Relaxed structures from a DFT study of the reaction O-H* + SiH(NMe2)3 → O-SiH(NMe2)2* + HNMe2 (first ligand exchange) on hydroxylated anatase TiO2(001), with 4.7 terminal OH per nm²

They can include metastable forms and reference structures, such as a clean host or a free molecule. Learned potentials proposed many of the starting structures, and made any amorphous part.

A slab (C6H31N3O78SiTi36), relaxed in r2SCAN+rVV10 with the first 63 atoms held:
155
Lattice="11.3252 0 0 0 11.3252 0 0 0 30" pbc="T T F"
H 8.209 0.358 6
H 1.219 0.565 6.51
H 5.074 3.08 6.616
O 7.602 0.597 6.709
H 11.316 2.146 6.725
O 0.296 0.587 6.818
O 3.492 0.589 6.821
H 3.692 1.567 6.768
H 7.426 2.144 6.76
O 11.254 3.138 6.787
O 4.137 3.077 6.883
O 7.269 3.125 6.881
O 0.017 5.879 7.621
O 3.733 5.895 7.627
O 7.56 5.909 7.598
O 11.28 9.149 7.622
O 3.805 9.166 7.598
O 7.571 9.197 7.658
Ti 11.31 4.165 8.206
Ti 3.755 10.856 8.22
Ti 7.536 10.867 8.233
Ti 3.772 4.221 8.28
Ti 7.527 4.213 8.252
Ti 11.322 10.812 8.269
Ti -0.001 7.499 8.414
Ti 3.772 7.538 8.405
Ti 7.549 7.511 8.417
O 5.666 11.151 8.643
O 1.909 3.917 8.657
O 9.411 4.004 8.693
O 9.453 11.131 8.65
O 5.644 4.198 8.778
O 5.663 7.532 8.775
O 9.434 7.519 8.785
O 1.884 7.566 8.78
O 1.871 10.9 8.752
O 3.765 3.738 10.233
O 7.541 3.722 10.218
O 11.323 3.737 10.187
O 7.551 11.246 10.197
O 11.315 11.25 10.237
O 3.781 11.277 10.204
O 3.774 7.502 10.328
O 7.546 7.479 10.333
O 11.324 7.494 10.337
Ti 1.874 3.714 10.639
Ti 9.431 3.734 10.633
Ti 5.655 11.305 10.639
Ti 9.438 11.298 10.65
Ti 5.659 3.75 10.664
Ti 1.887 7.501 10.727
Ti 5.658 7.518 10.728
Ti 9.437 7.509 10.728
Ti 1.89 11.271 10.658
O 1.876 1.839 11.058
O 5.665 1.846 11.059
O 9.434 1.844 11.06
O 1.883 5.615 11.093
O 5.657 5.631 11.125
O 9.435 5.617 11.103
O 1.894 9.389 11.119
O 5.66 9.404 11.093
O 9.427 9.398 11.096
O 5.659 11.299 12.629
O 9.42 11.282 12.609
O 1.885 3.722 12.671
O 5.637 3.724 12.69
O 9.445 3.718 12.685
O 1.875 7.513 12.669
O 5.673 7.521 12.695
O 9.424 7.507 12.693
O 1.892 11.293 12.656
Ti 1.883 9.414 13.036
Ti 5.667 9.417 13.032
Ti 9.424 9.403 13.031
Ti 5.654 1.847 13.112
Ti 9.423 1.835 13.077
Ti 1.891 1.86 13.102
Ti 1.881 5.61 13.089
Ti 5.671 5.596 13.12
Ti 9.421 5.582 13.128
O 3.773 9.409 13.425
O 7.548 9.42 13.439
O 11.317 9.409 13.431
O 0.001 1.811 13.514
O 7.544 1.853 13.53
O 0 5.595 13.545
O 3.769 5.62 13.528
O 3.761 1.823 13.564
O 7.54 5.573 13.555
O 9.439 1.424 14.975
O 1.894 6.058 14.992
O 1.883 9.414 14.987
O 5.66 9.46 14.981
O 9.433 9.459 14.989
O 5.673 1.613 15.058
O 1.854 1.719 15.103
O 5.619 5.874 15.094
O 9.456 5.88 15.077
Ti 3.77 9.445 15.34
Ti 11.318 9.423 15.348
Ti 7.547 9.439 15.372
Ti 7.559 1.424 15.508
Ti 11.316 1.402 15.466
Ti 0.013 6.111 15.494
Ti 3.765 6.135 15.473
Ti 3.777 1.446 15.554
Ti 7.542 6.083 15.562
O 3.796 7.808 16.143
O 7.548 7.819 16.194
O 11.302 7.798 16.164
O 0.036 11.065 16.151
O 3.751 11.068 16.159
O 7.529 11.063 16.203
O 7.807 2.582 16.836
O 10.907 2.58 16.843
H 7.647 3.58 16.92
H 0.045 4.076 16.939
O 3.434 5.027 16.917
O 0.266 5.054 16.922
O 3.845 2.47 16.986
H 9.944 2.62 16.995
H 3.794 3.462 17.028
O 7.535 5.121 16.971
H 2.482 5 17.124
H 5.486 9.431 17.738
H 9.436 8.472 17.933
H 5.863 7.75 18.076
H 7.79 6.158 18.193
H 10.145 6.113 18.527
C 5.778 8.734 18.532
H 6.72 11.209 18.701
N 8.149 6.546 19.119
Si 8.515 8.373 19.077
N 7.023 9.167 19.146
H 9.239 4.744 19.18
C 9.435 5.809 19.295
H 4.966 8.72 19.269
H 11.245 8.741 19.369
C 6.964 10.569 19.554
H 6.234 6.645 20.014
H 7.923 10.89 19.961
H 7.012 5.049 20.06
C 7.175 6.123 20.155
H 9.838 6.02 20.285
H 6.196 10.707 20.324
N 9.441 8.771 20.444
C 10.889 8.873 20.391
H 11.222 9.856 20.744
H 0.043 8.111 21.02
H 7.576 6.35 21.142
H 7.807 8.922 21.744
C 8.896 8.973 21.77
H 9.179 9.957 22.165
H 9.264 8.218 22.477

A slab (C6H31N3O78SiTi36), relaxed in r2SCAN+rVV10 with the first 63 atoms held:
155
Lattice="11.3252 0 0 0 11.3252 0 0 0 30" pbc="T T F"
H 8.209 0.358 6
H 1.219 0.565 6.51
H 5.074 3.08 6.616
O 7.602 0.597 6.709
H 11.316 2.146 6.725
O 0.296 0.587 6.818
O 3.492 0.589 6.821
H 3.692 1.567 6.768
H 7.426 2.144 6.76
O 11.254 3.138 6.787
O 4.137 3.077 6.883
O 7.269 3.125 6.881
O 0.017 5.879 7.621
O 3.733 5.895 7.627
O 7.56 5.909 7.598
O 11.28 9.149 7.622
O 3.805 9.166 7.598
O 7.571 9.197 7.658
Ti 11.31 4.165 8.206
Ti 3.755 10.856 8.22
Ti 7.536 10.867 8.233
Ti 3.772 4.221 8.28
Ti 7.527 4.213 8.252
Ti 11.322 10.812 8.269
Ti -0.001 7.499 8.414
Ti 3.772 7.538 8.405
Ti 7.549 7.511 8.417
O 5.666 11.151 8.643
O 1.909 3.917 8.657
O 9.411 4.004 8.693
O 9.453 11.131 8.65
O 5.644 4.198 8.778
O 5.663 7.532 8.775
O 9.434 7.519 8.785
O 1.884 7.566 8.78
O 1.871 10.9 8.752
O 3.765 3.738 10.233
O 7.541 3.722 10.218
O 11.323 3.737 10.187
O 7.551 11.246 10.197
O 11.315 11.25 10.237
O 3.781 11.277 10.204
O 3.774 7.502 10.328
O 7.546 7.479 10.333
O 11.324 7.494 10.337
Ti 1.874 3.714 10.639
Ti 9.431 3.734 10.633
Ti 5.655 11.305 10.639
Ti 9.438 11.298 10.65
Ti 5.659 3.75 10.664
Ti 1.887 7.501 10.727
Ti 5.658 7.518 10.728
Ti 9.437 7.509 10.728
Ti 1.89 11.271 10.658
O 1.876 1.839 11.058
O 5.665 1.846 11.059
O 9.434 1.844 11.06
O 1.883 5.615 11.093
O 5.657 5.631 11.125
O 9.435 5.617 11.103
O 1.894 9.389 11.119
O 5.66 9.404 11.093
O 9.427 9.398 11.096
O 5.635 11.282 12.595
O 9.448 11.298 12.636
O 1.875 3.726 12.675
O 5.67 3.727 12.693
O 9.418 3.729 12.681
O 1.871 7.512 12.673
O 5.665 7.517 12.699
O 9.434 7.51 12.688
O 1.884 11.294 12.653
Ti 1.874 9.412 13.043
Ti 5.658 9.409 13.029
Ti 9.442 9.415 13.031
Ti 5.648 1.828 13.063
Ti 1.868 1.854 13.113
Ti 9.45 1.864 13.101
Ti 1.872 5.607 13.096
Ti 5.667 5.59 13.124
Ti 9.434 5.6 13.127
O 3.768 9.413 13.434
O 7.547 9.435 13.423
O 11.322 9.421 13.441
O 7.543 1.819 13.496
O 3.769 1.868 13.525
O 3.777 5.632 13.531
O 11.318 5.604 13.547
O 11.315 1.862 13.553
O 7.539 5.632 13.582
O 5.664 1.331 14.938
O 1.89 6.015 14.998
O 1.882 9.394 15.001
O 5.663 9.426 14.979
O 9.431 9.379 14.978
O 1.906 1.584 15.07
O 9.389 1.624 15.079
O 5.631 5.756 15.127
O 9.448 5.856 15.079
Ti 3.772 9.396 15.349
Ti 7.548 9.382 15.343
Ti 7.527 1.339 15.43
Ti 11.317 9.399 15.377
Ti 3.791 1.369 15.476
Ti 0.008 6.081 15.526
Ti 3.768 6.075 15.481
Ti 11.32 1.406 15.566
Ti 7.556 6.043 15.561
O 3.811 7.748 16.133
O 7.527 7.75 16.144
O 11.307 7.77 16.189
O 3.764 11.018 16.166
O 7.593 11.017 16.16
O 11.286 11.009 16.214
O 4.134 2.478 16.843
O 7.102 2.502 16.815
O 11.313 2.459 16.92
H 3.862 3.443 16.91
H 0.133 3.966 16.9
O 3.391 4.926 16.892
O 0.238 4.978 16.904
H 6.133 2.52 16.969
H 7.454 4.039 16.975
O 7.61 5.023 17.009
H 2.438 4.903 17.093
H 1.92 0.08 17.791
H 10.701 2.23 18.263
H 8.382 1.52 18.354
H 9.236 3.882 18.436
H 9.592 0.245 18.613
H 2.493 1.473 18.711
C 2.176 0.434 18.791
H 0.255 9.878 18.8
C 9.135 1.137 19.04
N 10.191 2.17 19.228
H 3.024 11.166 19.154
C 9.633 3.542 19.392
N 1.036 0.3 19.69
H 10.427 4.221 19.699
C 0.551 10.258 19.785
H 8.671 0.894 19.996
H 8.832 3.545 20.128
H 1.13 2.813 20.249
H 1.336 9.598 20.173
Si 0.236 1.634 20.326
H 11.015 10.199 20.453
H 9.129 2.391 21.734
N 10.878 1.224 21.833
H 1.214 0.026 22.303
C 9.723 1.838 22.456
C 0.339 0.457 22.788
H 9.078 1.071 22.901
H 11.066 10.965 23.206
H 10.013 2.532 23.255
H 0.679 1.085 23.622

A slab (C6H31N3O78SiTi36), relaxed in r2SCAN+rVV10 with the first 63 atoms held:
155
Lattice="11.3252 0 0 0 11.3252 0 0 0 30" pbc="T T F"
H 8.209 0.358 6
H 1.219 0.565 6.51
H 5.074 3.08 6.616
O 7.602 0.597 6.709
H 11.316 2.146 6.725
O 0.296 0.587 6.818
O 3.492 0.589 6.821
H 3.692 1.567 6.768
H 7.426 2.144 6.76
O 11.254 3.138 6.787
O 4.137 3.077 6.883
O 7.269 3.125 6.881
O 0.017 5.879 7.621
O 3.733 5.895 7.627
O 7.56 5.909 7.598
O 11.28 9.149 7.622
O 3.805 9.166 7.598
O 7.571 9.197 7.658
Ti 11.31 4.165 8.206
Ti 3.755 10.856 8.22
Ti 7.536 10.867 8.233
Ti 3.772 4.221 8.28
Ti 7.527 4.213 8.252
Ti 11.322 10.812 8.269
Ti -0.001 7.499 8.414
Ti 3.772 7.538 8.405
Ti 7.549 7.511 8.417
O 5.666 11.151 8.643
O 1.909 3.917 8.657
O 9.411 4.004 8.693
O 9.453 11.131 8.65
O 5.644 4.198 8.778
O 5.663 7.532 8.775
O 9.434 7.519 8.785
O 1.884 7.566 8.78
O 1.871 10.9 8.752
O 3.765 3.738 10.233
O 7.541 3.722 10.218
O 11.323 3.737 10.187
O 7.551 11.246 10.197
O 11.315 11.25 10.237
O 3.781 11.277 10.204
O 3.774 7.502 10.328
O 7.546 7.479 10.333
O 11.324 7.494 10.337
Ti 1.874 3.714 10.639
Ti 9.431 3.734 10.633
Ti 5.655 11.305 10.639
Ti 9.438 11.298 10.65
Ti 5.659 3.75 10.664
Ti 1.887 7.501 10.727
Ti 5.658 7.518 10.728
Ti 9.437 7.509 10.728
Ti 1.89 11.271 10.658
O 1.876 1.839 11.058
O 5.665 1.846 11.059
O 9.434 1.844 11.06
O 1.883 5.615 11.093
O 5.657 5.631 11.125
O 9.435 5.617 11.103
O 1.894 9.389 11.119
O 5.66 9.404 11.093
O 9.427 9.398 11.096
O 5.661 11.299 12.629
O 9.419 11.279 12.602
O 1.884 3.725 12.671
O 5.643 3.73 12.693
O 9.44 3.724 12.684
O 1.873 7.514 12.667
O 5.661 7.519 12.693
O 9.432 7.505 12.693
O 1.891 11.295 12.66
Ti 1.881 9.416 13.04
Ti 5.662 9.418 13.032
Ti 9.425 9.403 13.032
Ti 5.666 1.847 13.117
Ti 9.418 1.832 13.071
Ti 1.891 1.863 13.107
Ti 1.878 5.614 13.09
Ti 5.656 5.597 13.119
Ti 9.432 5.581 13.126
O 3.769 9.417 13.43
O 7.546 9.418 13.433
O 11.317 9.417 13.435
O 0.002 1.829 13.519
O 7.55 1.881 13.513
O 3.767 5.627 13.526
O 11.319 5.601 13.545
O 3.762 1.837 13.57
O 7.539 5.618 13.578
O 9.447 1.332 14.944
O 1.888 6.057 14.986
O 1.882 9.381 14.991
O 5.656 9.417 14.979
O 9.43 9.422 14.988
O 5.676 1.557 15.051
O 1.853 1.689 15.108
O 5.617 5.827 15.099
O 9.451 5.812 15.093
Ti 3.77 9.417 15.349
Ti 7.542 9.378 15.366
Ti 11.317 9.393 15.355
Ti 7.576 1.349 15.502
Ti 3.782 1.42 15.545
Ti 11.308 1.367 15.459
Ti 7.541 6.031 15.548
Ti 0.01 6.08 15.509
Ti 3.76 6.109 15.482
O 3.8 7.78 16.148
O 7.541 7.741 16.16
O 11.287 7.766 16.165
O 0.038 11.033 16.161
O 3.759 11.046 16.163
O 7.518 10.977 16.227
O 7.859 2.423 16.833
O 10.848 2.534 16.832
H 9.874 2.605 16.921
H 7.617 3.946 16.912
H 0.046 4.023 16.917
O 7.513 4.948 16.936
O 0.308 4.989 16.902
O 3.392 4.972 16.89
O 3.868 2.439 16.991
H 3.776 3.432 17.011
H 2.435 4.95 17.088
H 6.067 0.298 18.145
H 7.696 1.895 18.251
H 8.339 10.969 18.38
H 9.851 4.979 18.626
H 5.449 1.756 18.929
C 6.119 0.906 19.048
H 9.518 0.728 19.134
C 8.521 0.298 19.231
N 7.519 1.4 19.201
H 8.252 5.266 19.304
H 11.156 2.959 19.449
C 9.26 4.934 19.544
H 5.82 0.307 19.905
N 9.244 3.581 20.092
H 6.672 3.63 20.18
H 8.45 11.068 20.165
H 9.707 5.626 20.27
Si 7.826 2.738 20.429
C 10.577 3.07 20.372
H 10.521 2.1 20.87
H 11.119 3.759 21.032
H 6.812 0.244 21.6
N 7.968 1.972 21.949
C 7.228 0.819 22.422
H 9.099 3.585 22.682
H 7.887 0.153 22.991
H 6.399 1.109 23.083
C 8.568 2.709 23.052
H 9.283 2.075 23.589
H 7.809 3.043 23.771

A slab (C6H31N3O78SiTi36), relaxed in r2SCAN+rVV10 with the first 63 atoms held:
155
Lattice="11.3252 0 0 0 11.3252 0 0 0 30" pbc="T T F"
H 8.209 0.358 6
H 1.219 0.565 6.51
H 5.074 3.08 6.616
O 7.602 0.597 6.709
H 11.316 2.146 6.725
O 0.296 0.587 6.818
O 3.492 0.589 6.821
H 3.692 1.567 6.768
H 7.426 2.144 6.76
O 11.254 3.138 6.788
O 4.137 3.077 6.883
O 7.269 3.125 6.881
O 0.017 5.879 7.621
O 3.733 5.895 7.627
O 7.56 5.909 7.598
O 11.28 9.149 7.622
O 3.805 9.166 7.598
O 7.571 9.197 7.658
Ti 11.31 4.165 8.206
Ti 3.755 10.856 8.22
Ti 7.536 10.867 8.233
Ti 3.772 4.221 8.28
Ti 7.527 4.213 8.252
Ti 11.322 10.812 8.269
Ti -0.001 7.499 8.414
Ti 3.772 7.538 8.405
Ti 7.549 7.511 8.417
O 9.453 11.131 8.65
O 5.666 11.151 8.643
O 1.91 3.917 8.657
O 9.411 4.004 8.693
O 5.644 4.198 8.778
O 5.663 7.532 8.775
O 9.434 7.519 8.785
O 1.884 7.566 8.78
O 1.871 10.9 8.752
O 3.765 3.738 10.233
O 7.541 3.722 10.218
O 11.323 3.737 10.187
O 7.551 11.246 10.197
O 11.315 11.25 10.237
O 3.781 11.277 10.204
O 3.774 7.502 10.328
O 7.546 7.479 10.333
O 11.324 7.494 10.337
Ti 1.874 3.714 10.639
Ti 9.431 3.734 10.633
Ti 5.655 11.305 10.639
Ti 9.438 11.298 10.65
Ti 5.659 3.75 10.664
Ti 1.887 7.501 10.727
Ti 5.658 7.518 10.728
Ti 9.437 7.51 10.728
Ti 1.89 11.271 10.658
O 1.876 1.839 11.058
O 5.665 1.846 11.06
O 9.434 1.844 11.06
O 1.883 5.615 11.093
O 5.657 5.632 11.125
O 9.435 5.617 11.103
O 1.894 9.389 11.119
O 5.66 9.404 11.093
O 9.427 9.398 11.096
O 1.888 11.292 12.648
O 5.644 11.284 12.602
O 9.441 11.298 12.637
O 1.882 3.726 12.675
O 5.672 3.728 12.692
O 9.414 3.73 12.681
O 1.871 7.512 12.674
O 5.662 7.516 12.698
O 9.439 7.51 12.688
Ti 1.876 9.411 13.042
Ti 5.656 9.41 13.029
Ti 9.44 9.416 13.03
Ti 5.652 1.83 13.07
Ti 1.882 1.851 13.106
Ti 9.443 1.865 13.1
Ti 1.869 5.606 13.098
Ti 5.667 5.591 13.124
Ti 9.435 5.602 13.128
O 3.768 9.417 13.435
O 7.546 9.422 13.421
O 11.321 9.428 13.437
O 7.544 1.819 13.507
O 3.778 1.864 13.525
O 11.315 1.866 13.538
O 3.776 5.632 13.535
O 7.54 5.634 13.586
O 11.317 5.603 13.551
O 5.665 1.367 14.961
O 1.914 1.559 15.044
O 1.888 6.01 15.003
O 1.882 9.389 14.999
O 5.66 9.421 14.978
O 9.43 9.381 14.977
O 9.392 1.63 15.08
O 5.631 5.755 15.129
O 9.45 5.865 15.081
Ti 7.546 9.371 15.339
Ti 7.535 1.338 15.45
Ti 3.771 9.394 15.352
Ti 11.316 9.415 15.37
Ti 0.004 1.424 15.528
Ti 3.79 1.359 15.49
Ti 0.007 6.101 15.534
Ti 3.769 6.072 15.482
Ti 7.557 6.038 15.565
O 3.808 7.745 16.136
O 7.524 7.746 16.149
O 11.308 7.787 16.194
O 3.755 11.008 16.184
O 7.578 11.008 16.152
O 11.297 11.028 16.187
O 0.062 2.516 16.85
O 4.064 2.449 16.882
O 7.138 2.466 16.872
H 3.827 3.423 16.933
H 0.151 4.01 16.876
O 3.393 4.924 16.896
O 0.229 5.024 16.938
H 6.175 2.488 17.043
H 7.492 4.03 16.996
O 7.615 5.015 17.011
H 2.439 4.915 17.094
H 1.783 10.633 18.04
H 9.345 0.394 18.06
H 11.04 2.385 18.298
H 1.496 0.992 18.407
H 8.68 2.706 18.536
C 1.535 11.323 18.852
H 9.661 4.116 18.965
H 0.407 8.902 18.967
H 7.388 0.188 19.312
Si 10.136 0.465 19.301
N 10.609 2.253 19.285
C 9.387 3.104 19.262
N 0.274 10.953 19.485
H 2.353 11.296 19.583
C 0.25 9.54 19.845
H 0.473 3.772 20.119
H 1.141 2.132 20.288
C 0.232 2.726 20.315
H 8.931 3.107 20.253
H 10.618 9.272 20.294
C 7.63 0.067 20.369
N 9.069 0.12 20.571
H 1.044 9.321 20.568
H 7.227 10.43 20.704
H 7.12 0.861 20.93
H 11.097 2.64 21.299
C 9.474 11.263 21.95
H 10.561 11.283 22.031
H 9.121 10.298 22.337
H 9.061 0.723 22.597

A slab (C4H24N2O78SiTi36), relaxed in r2SCAN+rVV10 with the first 63 atoms held:
145
Lattice="11.3252 0 0 0 11.3252 0 0 0 30" pbc="T T F"
H 8.209 0.358 6
H 1.219 0.565 6.51
H 5.074 3.08 6.616
O 7.602 0.597 6.709
H 11.316 2.146 6.725
O 0.296 0.587 6.818
O 3.492 0.589 6.821
H 3.692 1.567 6.768
H 7.426 2.144 6.76
O 11.254 3.138 6.787
O 4.137 3.077 6.883
O 7.269 3.125 6.881
O 0.017 5.879 7.621
O 3.733 5.895 7.627
O 7.56 5.909 7.598
O 11.28 9.149 7.622
O 3.805 9.166 7.598
O 7.571 9.197 7.658
Ti 11.31 4.165 8.206
Ti 3.755 10.856 8.22
Ti 7.536 10.867 8.233
Ti 3.772 4.221 8.28
Ti 7.527 4.213 8.252
Ti 11.322 10.812 8.269
Ti -0.001 7.499 8.414
Ti 3.772 7.538 8.405
Ti 7.549 7.511 8.417
O 5.666 11.151 8.643
O 1.909 3.917 8.657
O 9.411 4.004 8.693
O 9.453 11.131 8.65
O 5.644 4.198 8.778
O 5.663 7.532 8.775
O 9.434 7.519 8.785
O 1.884 7.566 8.78
O 1.871 10.9 8.752
O 3.765 3.738 10.233
O 7.541 3.722 10.218
O 11.323 3.737 10.187
O 7.551 11.246 10.197
O 11.315 11.25 10.237
O 3.781 11.277 10.204
O 3.774 7.502 10.328
O 7.546 7.479 10.333
O 11.324 7.494 10.337
Ti 1.874 3.714 10.639
Ti 9.431 3.734 10.633
Ti 5.655 11.305 10.639
Ti 9.438 11.298 10.65
Ti 5.659 3.75 10.664
Ti 1.887 7.501 10.727
Ti 5.658 7.518 10.728
Ti 9.437 7.509 10.728
Ti 1.89 11.271 10.658
O 1.876 1.839 11.058
O 5.665 1.846 11.059
O 9.434 1.844 11.06
O 1.883 5.615 11.093
O 5.657 5.631 11.125
O 9.435 5.617 11.103
O 1.894 9.389 11.119
O 5.66 9.404 11.093
O 9.427 9.398 11.096
O 5.648 11.301 12.628
O 9.436 11.282 12.605
O 1.888 3.728 12.674
O 5.656 3.73 12.689
O 9.423 3.723 12.683
O 1.879 7.512 12.666
O 5.669 7.519 12.7
O 9.425 7.506 12.697
O 1.888 11.293 12.657
Ti 1.883 9.416 13.039
Ti 5.656 9.42 13.03
Ti 9.435 9.403 13.03
Ti 5.649 1.849 13.111
Ti 9.43 1.831 13.074
Ti 1.887 1.863 13.102
Ti 1.882 5.617 13.096
Ti 5.666 5.596 13.122
Ti 9.428 5.578 13.126
O 3.77 9.418 13.429
O 11.321 9.409 13.434
O 7.547 9.455 13.423
O 7.544 1.846 13.524
O 11.323 1.832 13.504
O 3.782 5.632 13.536
O 11.314 5.606 13.545
O 3.765 1.834 13.554
O 7.539 5.632 13.572
O 9.443 1.392 14.959
O 1.892 6.057 14.982
O 1.884 9.354 14.992
O 5.661 9.428 14.975
O 9.431 9.429 14.982
O 5.674 1.614 15.06
O 1.85 1.678 15.079
O 5.643 5.741 15.138
O 9.437 5.762 15.11
Ti 7.546 9.433 15.338
Ti 3.772 9.411 15.35
Ti 11.321 9.385 15.356
Ti 3.771 1.421 15.541
Ti 7.561 1.406 15.486
Ti 11.312 1.373 15.461
Ti 0.01 6.067 15.51
Ti 3.766 6.088 15.494
Ti 7.548 6.047 15.561
O 7.546 7.74 16.07
O 3.831 7.76 16.132
O 0.038 11.034 16.134
O 3.748 11.041 16.138
O 11.269 7.754 16.155
O 7.528 11.045 16.157
O 7.854 2.544 16.825
O 10.929 2.539 16.84
H 0.088 4.02 16.936
O 0.339 4.99 16.897
O 3.352 4.984 16.91
O 3.777 2.447 16.961
H 3.668 3.438 17.017
H 7.692 3.508 16.984
H 9.979 2.566 17.063
H 2.396 4.991 17.122
O 7.568 5.141 17.146
H 5.664 3.819 17.981
Si 7.718 5.602 18.756
H 11 6.766 18.81
H 7.241 7.006 18.787
C 5.72 3.681 19.057
H 9.52 7.704 19.071
H 5.834 2.608 19.248
H 10.944 4.321 19.22
N 9.304 5.637 19.357
C 10.098 6.849 19.427
H 4.764 4.004 19.488
N 6.834 4.427 19.609
H 9.399 3.566 19.667
C 10.021 4.454 19.793
H 10.409 7.053 20.46
H 10.294 4.53 20.854
C 6.94 4.299 21.049
H 7.119 3.255 21.335
H 7.764 4.902 21.429
H 6.018 4.626 21.548

A slab (C4H24N2O78SiTi36), relaxed in r2SCAN+rVV10 with the first 63 atoms held:
145
Lattice="11.3252 0 0 0 11.3252 0 0 0 30" pbc="T T F"
H 8.209 0.358 6
H 1.219 0.565 6.51
H 5.074 3.08 6.616
O 7.602 0.597 6.709
H 11.316 2.146 6.725
O 0.296 0.587 6.818
O 3.492 0.589 6.821
H 3.692 1.567 6.768
H 7.426 2.144 6.76
O 11.254 3.138 6.787
O 4.137 3.077 6.883
O 7.269 3.125 6.881
O 0.017 5.879 7.621
O 3.733 5.895 7.627
O 7.56 5.909 7.598
O 11.28 9.149 7.622
O 3.805 9.166 7.598
O 7.571 9.197 7.658
Ti 11.31 4.165 8.206
Ti 3.755 10.856 8.22
Ti 7.536 10.867 8.233
Ti 3.772 4.221 8.28
Ti 7.527 4.213 8.252
Ti 11.322 10.812 8.269
Ti -0.001 7.499 8.414
Ti 3.772 7.538 8.405
Ti 7.549 7.511 8.417
O 5.666 11.151 8.643
O 1.909 3.917 8.657
O 9.411 4.004 8.693
O 9.453 11.131 8.65
O 5.644 4.198 8.778
O 5.663 7.532 8.775
O 9.434 7.519 8.785
O 1.884 7.566 8.78
O 1.871 10.9 8.752
O 3.765 3.738 10.233
O 7.541 3.722 10.218
O 11.323 3.737 10.187
O 7.551 11.246 10.197
O 11.315 11.25 10.237
O 3.781 11.277 10.204
O 3.774 7.502 10.328
O 7.546 7.479 10.333
O 11.324 7.494 10.337
Ti 1.874 3.714 10.639
Ti 9.431 3.734 10.633
Ti 5.655 11.305 10.639
Ti 9.438 11.298 10.65
Ti 5.659 3.75 10.664
Ti 1.887 7.501 10.727
Ti 5.658 7.518 10.728
Ti 9.437 7.509 10.728
Ti 1.89 11.271 10.658
O 1.876 1.839 11.058
O 5.665 1.846 11.059
O 9.434 1.844 11.06
O 1.883 5.615 11.093
O 5.657 5.631 11.125
O 9.435 5.617 11.103
O 1.894 9.389 11.119
O 5.66 9.404 11.093
O 9.427 9.398 11.096
O 1.89 11.286 12.642
O 5.649 11.295 12.617
O 9.441 11.293 12.623
O 1.889 3.732 12.676
O 5.661 3.737 12.69
O 9.421 3.734 12.683
O 1.879 7.504 12.685
O 5.662 7.519 12.699
O 9.422 7.513 12.688
Ti 1.879 9.409 13.039
Ti 5.653 9.418 13.028
Ti 9.435 9.415 13.027
Ti 1.894 1.842 13.104
Ti 5.658 1.838 13.103
Ti 9.443 1.847 13.101
Ti 1.869 5.595 13.103
Ti 5.658 5.591 13.114
Ti 9.428 5.59 13.111
O 3.768 9.442 13.43
O 11.319 9.442 13.431
O 7.544 9.473 13.419
O 0.004 1.863 13.527
O 3.779 1.864 13.529
O 7.551 1.857 13.529
O 11.311 5.635 13.529
O 3.777 5.661 13.555
O 7.529 5.658 13.569
O 1.896 1.514 15.015
O 5.667 1.494 15.01
O 9.441 1.511 15.012
O 1.88 9.335 14.992
O 5.659 9.377 14.976
O 9.427 9.368 14.977
O 1.868 5.85 15.061
O 9.429 5.8 15.084
O 5.65 5.684 15.164
Ti 3.769 9.384 15.346
Ti 7.544 9.416 15.33
Ti 11.317 9.396 15.354
Ti 0.008 1.376 15.496
Ti 3.782 1.364 15.51
Ti 7.554 1.391 15.491
Ti 3.778 6.035 15.511
Ti 7.547 6.038 15.541
Ti 11.321 6.071 15.517
O 3.797 7.706 16.11
O 7.524 7.711 16.073
O 7.553 11.013 16.149
O 11.278 7.737 16.151
O -0.001 11 16.16
O 3.767 10.985 16.158
O 3.815 2.423 16.903
O 0.028 2.469 16.864
O 7.563 2.5 16.859
H 0.066 3.467 16.917
H 3.738 3.414 16.988
H 7.603 3.476 16.98
O 0.03 5.027 17.004
O 3.481 4.966 17.003
O 7.698 5.121 17.15
H 2.564 4.994 17.314
H 10.635 5.145 17.735
H 5.683 4.053 18.204
Si 8.059 5.563 18.692
H 8.034 7.041 18.793
H 9.393 3.073 18.883
N 9.724 5.151 19.08
C 5.778 4.042 19.286
H 11.029 3.52 19.371
C 9.971 3.763 19.499
H 5.786 2.994 19.608
H 10.294 7.124 19.55
H 4.888 4.526 19.709
N 6.992 4.719 19.702
H 0.262 5.924 19.677
C 10.524 6.104 19.857
H 9.704 3.609 20.551
H 10.342 6.008 20.934
C 7.16 4.774 21.139
H 8.067 5.323 21.406
H 7.238 3.768 21.569
H 6.315 5.281 21.622
